Computed values

| crystal | symmetry | case | theory | remark | result | observed |
|---|---|---|---|---|---|---|
| MAX-phase Mo₂GaC | - | - | MS1 | - | volume 13.2 Å³ per atom | - |
| trigonal Se | - | -3% biaxial strain in the (10-10) plane | rev-vdW-DF2 | without LO-TO splitting | highest zone-center phonon 207 cm⁻¹ | unstrained Se (trigonal selenium, P3121): highest zone-centre phonon 237 cm⁻¹ (single crystal, A1, Raman) |
| K₂CdSiSe₄ | #121 | - | r2SCAN | - | electron effective mass 0.24 electron masses | - |
| LaC | I4/mmm | - | PBEsol | - | density 6.452 g/cm³; mean distance to the nearest neighbour 2.404 Å; lattice constant a 4.019 Å; lattice constant c 4.809 Å; mean distance from the C site to its 4 nearest neighbours 2.623 Å | - |
| Al₃PAsSb | #8 | +6.75% shear strain between [010] and [001] | PBEsol | - | energy relative to the unstrained cell 13.45 meV/atom; shear stress 2.662 GPa | - |
| CrIr₅ | #65 | - | SOGGA | - | volume 13.5 Å³ per atom | - |
| Ga₆AlP₃Bi₄ | #160 | - | PET-OMAD-S (machine-learned potential) | - | bulk modulus 51 GPa | - |
| K2LaAgI6 | P-3m1 | - | PET-MAD-S 1.6 (machine-learned potential) | - | volume 43.8 Å³ per atom | - |